Simulation summary

Within r²SCAN, Al₆P₅As (C222, orthorhombic) is found to have a density of 2.599 g/cm³, an average nearest-neighbor distance of 2.377 angstrom, a unit-cell edge length a of 5.506 angstrom, a unit cell dimension b of 16.51 angstrom, a lattice parameter c of 5.505 angstrom and an Al-site bond length averaged over the 4 nearest neighbours of 2.384 angstrom.
Si₂Ge₅C (P3m1, trigonal) was studied in GGA-PBEsol, where its density equals 4.660 g/cm³, its average nearest-neighbor distance equals 2.233 angstrom, its unit-cell edge length a equals 3.773 angstrom, its lattice parameter c equals 12.46 angstrom and its Si-site bond distance averaged over the first neighbor shell equals 2.266 angstrom.
InGaAl2Se6 (R3) was studied in GGA-PBEsol, where its density equals 5.437 g/cm³, its average nearest-neighbor distance equals 2.543 angstrom, its unit-cell edge length a equals 6.541 angstrom, its lattice parameter c equals 17.61 angstrom and its Se-site bond distance averaged over the first neighbor shell equals 2.588 angstrom.
Within GGA-PBEsol, FeAl (Pm-3m) is found to have a density of 5.912 g/cm³, an average nearest-neighbor distance of 2.472 angstrom, a unit-cell edge length a of 2.855 angstrom and a Fe-site bond length averaged over the 8 nearest neighbours of 2.472 angstrom. As measured, it has a density of 5.56 g/cm³ and a = 2.89 Å (simple cubic).
Within GGA-PBEsol, RbPbInP₂ (P4̄m2, tetragonal) is found to have a density of 4.344 g/cm³, an average nearest-neighbor distance of 2.904 angstrom, a unit-cell edge length a of 4.877 angstrom, a lattice parameter c of 7.543 angstrom and a Pb-site bond length averaged over the 4 nearest neighbours of 2.761 angstrom.
Within GGA-PBEsol, V₂SeP (P6̄m2, hexagonal) is found to have a density of 6.321 g/cm³, an average nearest-neighbor distance of 2.401 angstrom, a unit-cell edge length a of 3.184 angstrom, a lattice parameter c of 6.337 angstrom and a P-site bond length averaged over the 6 nearest neighbours of 2.374 angstrom.
InAlAsSb (Ima2, orthorhombic) (atomic ordering with Ima2 symmetry) was studied in GGA-PBEsol, where its density equals 4.923 g/cm³, its average nearest-neighbor distance equals 2.581 angstrom, its unit-cell edge length a equals 8.638 angstrom, its unit cell dimension b equals 8.645 angstrom and its lattice parameter c equals 12.23 angstrom.
Within GGA-PBE, GeSiC₂ (I4̄2d, tetragonal) is found to have a density of 4.574 g/cm³, an average nearest-neighbor distance of 1.922 angstrom, a unit-cell edge length a of 4.492 angstrom, a lattice parameter c of 8.977 angstrom and a Ge-site bond length averaged over the 4 nearest neighbours of 1.994 angstrom.
Hf₃Sn₃N₈ (R3, rhombohedral) was studied in GGA-PBEsol, where its density equals 7.870 g/cm³, its average nearest-neighbor distance equals 2.039 angstrom, its unit-cell edge length a equals 10.60 angstrom, its lattice parameter c equals 6.530 angstrom and its Sn-site bond length averaged over the 4 nearest neighbours equals 2.055 angstrom.
Ag₃BiS₃ (R3c, rhombohedral) was studied in r²SCAN, where its density equals 6.547 g/cm³, its average nearest-neighbor distance equals 2.469 angstrom, its unit-cell edge length a equals 11.24 angstrom, its lattice parameter c equals 8.748 angstrom and its Bi-site bond length averaged over the 3 nearest neighbours equals 2.595 angstrom.
Within r²SCAN, Be₃InPBi₂ (P6̄m2, hexagonal) is found to have a density of 6.400 g/cm³, an average nearest-neighbor distance of 2.455 angstrom, a unit-cell edge length a of 3.710 angstrom and a Bi-site bond length averaged over the 3 nearest neighbours of 2.591 angstrom.
Within GGA-PBE, MoP (P6₃/mmc, hexagonal) is found to have a density of 7.255 g/cm³, an average nearest-neighbor distance of 2.462 angstrom, a unit-cell edge length a of 3.229 angstrom, a lattice parameter c of 6.435 angstrom and a P-site bond length averaged over the 6 nearest neighbours of 2.462 angstrom. Experimentally, MoP (P-6m2) has a density of 7.2 g/cm³ (X-ray).
Within GGA-PBE, HfSi (Cmmm) is found to have a density of 9.709 g/cm³, an average nearest-neighbor distance of 2.722 angstrom, a unit-cell edge length a of 3.894 angstrom, a unit cell dimension b of 4.771 angstrom, a lattice parameter c of 3.803 angstrom and a shortest interatomic distance involving Hf of 2.722 angstrom. As measured, HfSi (Pnma) has a density of 10.28 g/cm³ (X-ray).
Within GGA-PBE, Zn₄As₂S (P4/mmm, tetragonal) is found to have a density of 5.290 g/cm³, an average nearest-neighbor distance of 2.575 angstrom, a unit-cell edge length a of 5.203 angstrom, a lattice parameter c of 5.142 angstrom and a Zn-site bond distance averaged over the first neighbor shell of 2.591 angstrom.
cubic BaPbO₃ (Pm3̄m, cubic) was studied in GGA-PBEsol, where its density equals 8.221 g/cm³, its average nearest-neighbor distance equals 2.326 angstrom, its unit-cell edge length a equals 4.296 angstrom and its Pb-site bond length averaged over the 6 nearest neighbours equals 2.148 angstrom. Measurements on it find a density of 8.3 g/cm³ (perovskite) and a = 4.262 Å (cubic perovskite).
MgPbO₃ (R3̄, rhombohedral) (at a pressure of 5 GPa) was studied in r²SCAN, where its density equals 7.877 g/cm³, its average nearest-neighbor distance equals 2.058 angstrom and its shortest interatomic distance involving Pb equals 2.107 angstrom.